Calculated properties

Within DFT (r2SCAN), Lu on Hf's site next to Sr on Hf's site in monoclinic HfO2 (P21/c) is found to have a binding energy (positive if they attract) (Lu_Hf(-1) + Sr_Hf(-2) → Lu_Hf–Sr_Hf(-3)) of -0.36 eV.
the Cu2Rb3Cl7 (110) surface (Ccce) (Cl (out of RbCl2) termination above RbCl (out of RbCl2) and Cl, from the bulk band edges) was studied in hybrid DFT (HSE06), where its electron affinity equals 5.11 eV.
Within r2SCAN+rVV10 with HSE06 band edges, an As_Se center in ScAgP2Se6 (P-31c) (remark: further charges may be stable) is found to have an emission width at 300 K (electron capture at charge 0) of 0.32 eV.
Within DFT (r2SCAN), the Y_Al-V_Al associate in aluminum nitride (AlN) (remark: Y_Al–v_Al can rearrange into a lower defect; v_Al can rearrange into a lower defect) is found to have a binding energy (positive if they attract) (Y_Al(0) + v_Al(0) → Y_Al–v_Al(0)) of 0.18 eV, a binding energy (positive if they attract) (Y_Al(0) + v_Al(-1) → Y_Al–v_Al(-1)) of 0.51 eV, a binding energy (positive if they attract) (Y_Al(0) + v_Al(-2) → Y_Al–v_Al(-2)) of 0.66 eV and a binding energy (positive if they attract) (Y_Al(0) + v_Al(-3) → Y_Al–v_Al(-3)) of 0.64 eV.
Within hybrid DFT (HSE06), a Ba_Mg center in double perovskite barium magnesium tungstate (Fm-3m) is found to have a transition level above valence band (+2/0) of 1.29 eV and a transition level below conduction band (+2/0) of 3.03 eV.
the ZrSr2Te4 (011) surface (Pbam) (Te termination above Sr) was studied in r2SCAN+rVV10, where its surface energy equals 0.49 J/m2.
the RhNiLaSbP (101) surface (P4/nmm) (La termination above NiP) was studied in DFT (r2SCAN), where its tensile surface stress averaged over directions equals 0.4 N/m.
Within hybrid DFT (HSE06), the (001) surface of Ba2TeSe5 (Cm) (ending in 2 Se over Ba, from the bulk band edges) is found to have an ionization potential of 4.78 eV.
Within r2SCAN with HSE06 band edges, P vacancy in Mg3P2 (Ia-3) (site 8a at 0 0 0) is found to have a transition level above valence band (+3/+2) of 0.46 eV, a transition level below conduction band (+3/+2) of 1.78 eV, a transition level above valence band (+2/+1) of 0.72 eV, a transition level below conduction band (+2/+1) of 1.52 eV, a transition level above valence band (+1/0) of 2.17 eV and a transition level below conduction band (+1/0) of 0.08 eV.
Within DFT (r2SCAN), a random alloy of Ni0.75Zn0.25Pt (P4/mmm) is found to have a formation energy of -0.25 eV/atom.
A N_Te center in CdAg2GeTeSe3 (Cm) (in the growth that favours it most) was studied in r2SCAN+rVV10 with HSE06 band edges, where its formation energy with Fermi level at valence band top (charge 0) equals 3.35 eV and its formation energy with Fermi level at valence band top (charge -1) equals 3.38 eV.
Bi and Ni on each other's sites in NiBi (Cmcm) (charge: 0) was studied in DFT (r2SCAN), where its energy to exchange two nearby atoms equals 2.44 eV.
The (0001) surface of Zr5Sn3S (P63/mcm) (ending in Zr (out of Zr2S) over Zr3Sn3 and, on the other side, ending in ZrS (out of Zr2S) over Zr3Sn3) was studied in DFT (r2SCAN), where its mean surface energy equals 1.52 J/m² and its mean tensile surface stress averaged over directions equals 1.1 N/m.
Within r2SCAN+U+rVV10, a (0001)-oriented surface of molysite (ferric chloride) (R-3) (3 Cl termination above 2 Fe) is found to have a theoretical gap at face of 2.17 eV.
A V_S center in Mo2Se3S (P3m1) was studied in DD-RSH-CAM, where its transition level above valence band (0/-1) equals 0.72 eV and its transition level below conduction band (0/-1) equals 0.51 eV.
Within DFT (r2SCAN), a neutral Al vacancy in GaAl2P3 (Cc) (site 4a at 0.5 0.08 0.5, Al-rich) is found to have a unrelaxed formation energy of 5.42 eV and a change of net moment of 3 μB.
Within PBE0, the O_i-O_i associate in β-gallium(III) oxide (C2/m) (remark: O_i–O_i(-4) may not be converged) is found to have a binding energy (positive if they attract) (O_i(-2) + O_i(-2) → O_i–O_i(-4)) of -0.10 eV.
Within DFT (r2SCAN), the (11-20) surface of CaZn7O8 (P3m1) (ending in CaZn3O4 over O, from the bulk band edges) is found to have an ionization potential of 5.10 eV.
Within r2SCAN+rVV10, SrPb2As2 (R-3m) is found to have a volume of 30.0 Å³/atom.
A Hg_Se center in Hg3Se2Cl2 (I213) was studied in r2SCAN+rVV10 with HSE06 band edges, where its transition level above valence band (+2/0) equals 1.61 eV, its transition level below conduction band (+2/0) equals 1.28 eV, its transition level above valence band (0/-2) equals 2.58 eV and its transition level below conduction band (0/-2) equals 0.30 eV.
Sb_i diffusion in aluminum arsenide (AlAs) (1+ charge state) was studied in CCSD(T) embedded in RPA+, where its migration barrier (in all three dimensions) equals 1.02 eV.
the Cr5AlSe8 (100) surface (F-43m) (half a layer of Cr termination above 2 Se) was studied in DFT (r2SCAN), where its mean surface energy equals 0.54 J/m² and its mean tensile surface stress averaged over directions equals 1.1 N/m.
A randomly substituted solid solution of Cd0.979Sr0.021S (P63mc) was studied in r2SCAN+rVV10, where its volume equals 25.2 Å³/atom.
The (110) surface of AgGaCr4S8 (F-43m) (ending in S (out of CrS) over Cr (out of CrS), S, AgGaCr2S4, S and CrS, from the bulk band edges) was studied in hybrid DFT (HSE06), where its electron affinity equals 4.44 eV.